r2SCAN gives Sn₂GeSi₂C in No. 8 a reflectivity R(λ = 589 nm) of 39.95 %, a refractive index n (λ = 589 nm) of 4.237, an Im(ñ) at 589 nm of 0.892, a refractive index n (λ = 193 nm) of 1.073 and an Im(ñ) at 193 nm of 2.637.